Calculated properties

At the r2SCAN level, an In atom (bonded to 5 O and 1 H; to 5 O without the defect; 1.82 Å from the defect) at an O vacancy holding one H (charge -1; as H on metal; the missing O was bonded to 3 In; nearest metals In at 1.8 Å, In at 2.1 Å, In at 2.4 Å, In at 3.4 Å and In at 3.6 Å) in In-Zn-O in the amorphous phase (In:Zn at. ratio 5:1) (remark: not checked against measurements; a learned potential made the glass; it may ionize in a larger cell; metals trap two of the electrons, and in HSE06 such forms are almost never as stable as charge +1; without the cell's charged background, about 0.2 eV higher per unit of positive charge; with the core hole its sign may differ) shows an initial-state In 1s core-level binding energy shift relative to the In average in the defect-free film of 0.67 eV and an In 1s binding energy shift in the initial-state approximation, relative to the same atom without the defect of 0.49 eV. At the r2SCAN level, an In atom (bonded to 5 O; 3.67 Å from the defect) at an O vacancy (charge +2; the missing O was bonded to 1 In and 2 Ga; nearest metals Ga at 2.1 Å, Ga at 2.2 Å, In at 2.9 Å, In at 3.3 Å and Ga at 3.4 Å) in In-Ga-O in the amorphous phase (In:Ga at. ratio 1:2) (remark: not checked against measurements; a learned potential made the glass; without the cell's charged background, about 0.2 eV higher per unit of positive charge; with the core hole its sign may differ) shows an initial-state In 1s core-level binding energy shift relative to the In average in the defect-free film of 0.50 eV and an In 1s binding energy shift in the initial-state approximation, relative to the same atom without the defect of 0.24 eV. According to r2SCAN, an In atom (bonded to 5 O; to 6 O without the defect; 2.31 Å from the defect) at an O vacancy (charge +2; the missing O was bonded to 3 In and 1 Zn; nearest metals In at 2.3 Å, In at 2.5 Å, In at 2.6 Å, In at 2.8 Å and Zn at 2.9 Å) in In-Zn-O in the amorphous phase (In:Zn at. ratio 2:1) (remark: not checked against measurements; a learned potential made the glass; includes a lasting rearrangement of the glass; without the cell's charged background, about 0.2 eV higher per unit of positive charge; with the core hole its sign may differ) has an initial-state In 1s core-level binding energy shift relative to the In average in the defect-free film of 0.30 eV and an In 1s binding energy shift in the initial-state approximation, relative to the same atom without the defect of 0.01 eV. According to r2SCAN, an In atom (bonded to 6 O; 3.59 Å from the defect) at an O vacancy with one H 2.9 Å away (charge -1; as H on metal; the missing O was bonded to 2 In, 1 Ga and 1 Zn; the metals nearest to the vacant site are In at 1.4 Å, Ga at 1.7 Å, In at 2.5 Å, Zn at 2.5 Å and In at 3.6 Å) in amorphous In-Ga-Zn oxide (In:Ga:Zn = 3:1:1) (remark: not checked against measurements; a learned potential made the glass; metals trap two of the electrons, and in HSE06 such forms are almost never as stable as charge +1; without the cell's charged background, about 0.2 eV higher per unit of positive charge; with the core hole its sign may differ) has an initial-state In 1s core-level binding energy shift relative to the In average in the defect-free film of -0.04 eV and an In 1s binding energy shift in the initial-state approximation, relative to the same atom without the defect of -0.11 eV. According to r2SCAN, an In atom (bonded to 6 O; to 5 O without the defect; 3.70 Å from the defect) at an O vacancy (charge +2; the missing O was bonded to 4 In; nearest metals In at 2.2 Å, In at 2.4 Å, In at 2.7 Å, In at 2.7 Å and In at 3.3 Å) in In-Ga-O in the amorphous phase (In:Ga at. ratio 3:1) (remark: not checked against measurements; a learned potential made the glass; includes a lasting rearrangement of the glass; without the cell's charged background, about 0.2 eV higher per unit of positive charge; with the core hole its sign may differ) has an initial-state In 1s core-level binding energy shift relative to the In average in the defect-free film of -0.04 eV and an In 1s binding energy shift in the initial-state approximation, relative to the same atom without the defect of -0.14 eV. At the r2SCAN level, an In atom (bonded to 5 O; to 6 O without the defect; 2.66 Å from the defect) at an O vacancy (charge +2; the missing O was bonded to 4 In; nearest metals In at 2.3 Å, In at 2.3 Å, In at 2.5 Å, In at 2.7 Å and Ga at 3.8 Å) in amorphous In-Ga oxide (In:Ga = 2:1) (remark: not checked against measurements; a learned potential made the glass; without the cell's charged background, about 0.2 eV higher per unit of positive charge; with the core hole its sign may differ) shows an initial-state In 1s core-level binding energy shift relative to the In average in the defect-free film of 0.00 eV and an In 1s binding energy shift in the initial-state approximation, relative to the same atom without the defect of -0.23 eV. According to r2SCAN, an In atom (with a share of the trapped electrons; neighbours O at 2.18, 2.22, 2.31, 2.40 and 2.51 Å; nearest metal Ga at 2.86 Å; 1.98 Å from the defect) at an O vacancy with one H 2.1 Å away (charge -1; as H on metal; the missing O was bonded to 2 In and 1 Ga; the metals nearest to the vacant site are Ga at 1.6 Å, In at 2.0 Å, In at 2.2 Å, In at 3.7 Å and Ga at 3.7 Å) in In-Ga-O in the amorphous phase (In:Ga at. ratio 1:1) (remark: not checked against measurements; a learned potential made the glass; it may ionize in a larger cell; metals trap two of the electrons, and in HSE06 such forms are almost never as stable as charge +1; without the cell's charged background, about 0.2 eV higher per unit of positive charge; with the core hole its sign may differ) has an initial-state In 1s core-level binding energy shift relative to the In average in the defect-free film of 0.38 eV and an In 1s binding energy shift in the initial-state approximation, relative to the same atom without the defect of 0.22 eV.